DFT results

formula; symmetry; system; functional; result
Pt₃Mg; Cmmm; Cd_Mg, 1 of 8 replaced; r2SCAN meta-GGA; "lattice constant a 5.637 Å; lattice constant b 7.650 Å; lattice constant c 2.847 Å; mean distance from the doped site to its 12 nearest neighbours 2.818 Å; change in volume per atom 0.602 %"
CaZn2GaAl; Imm2; -; r2SCAN meta-GGA; "lattice constant a 4.107 Å; lattice constant b 4.114 Å; lattice constant c 11.15 Å; density 4.716 g/cm³; mean distance to the nearest neighbour 2.644 Å; shortest distance between two atoms 2.465 Å"